Computed values

* zinc-blende ZnS, sulfur divacancy (V_S–V_S), charge +2: r2SCAN (remark: such values missed their lab check, which had only other elements) average change in sulfur 2p binding energy from its perfect-crystal value for 2 atoms 4.5 Å from the defect center (initial-state approximation) 0.57 eV, initial-state ΔBE(Zn 2p) vs. defect-free crystal (single atom at r = 4.7 Å from defect center) 1.27 eV, initial-state ΔBE(S 2p) vs. defect-free crystal (single atom at r = 5.0 Å from defect center) 0.56 eV
* 2H-MoS2, tantalum-vacancy pair (Ta_Mo–V_S), 2H polytype, at the measured lattice, charge -1: r2SCAN (remark: such values missed their lab check, which had only other elements) average change in sulfur 2p binding energy from its perfect-crystal value for 2 atoms 4.0 Å from the defect center (initial-state approximation) -0.38 eV, average change in molybdenum 3d binding energy from its perfect-crystal value for 2 atoms 4.1 Å from the defect center (initial-state approximation) -0.47 eV